DFT results

| Formula | observed | Functional | Bulk modulus [GPa] |
|---|---|---|---|
| CuAl2-type Zr2Ni | bulk modulus 119 GPa (CuAl2 type (C16), extrapolated to 0 K) | rev-vdW-DF2 | 126 |